Q: What does r2SCAN+D3(BJ) give for the (001) surface of Ca2AgN [Cmcm] (7.3 Å film)?
A: The E_surf is 0.86 J/m².

Q: What does PBEsol+D3(BJ) give for the (110) surface of NaAgC2 [P4/mmm] (10.5 Å film) (remark: doubtful: it includes the strain energy of another functional's geometry)?
A: The E_surf is 0.36 J/m².